Calculated properties

Formula & System & Theory & Remark & Hopping barrier [eV] & Activation energy of diffusion, formation plus migration [eV] \\
\hline
single-atom vacancy on body-centred cubic Mo(111) & ideal bulk termination & r2SCAN & this method missed its lab check on pure metals' adatoms; this ideal face wouldn't be stable in equilibrium & 1.54 & 2.21 \\